Computed values

Task: estimate the DFT-r2SCAN result for LiNbTeO₅ (space group #4) (window: 120 400).
Answer: frequency of the most intense Raman mode in the 120–400 cm⁻¹ range 243 1/cm, Raman scattering efficiency of the strongest peak in the 120–400 cm⁻¹ range 215.9 10⁻⁹ per cm and steradian, total Raman scattering efficiency in the 120–400 cm⁻¹ range (excluding LO modes) 1544.7 10⁻⁹ per cm and steradian, area of the most intense Raman band in the 120–400 cm⁻¹ range as a percentage of the full-spectrum area 6 % and frequency of the highest optical mode at q = 0 neglecting LO–TO splitting 890 1/cm